Crystal, Symmetry, System, Theory, Result
tetragonal MoNb7, "P4/mmm, #123", -, MS-B86bl, density of states within about 0.2 eV of the Fermi energy 1.305 states/eV per atom
monoclinic Cu2Te2S, "C2/m, #12", "biaxially strained by +3% in the (001) plane, cell otherwise fixed", r²SCAN, nearest-neighbor distance averaged over all atoms 2.431 Å; distance from sulfur to the closest atom in its first coordination shell 2.314 Å; maximum distance from S to its first-shell neighbors 2.553 Å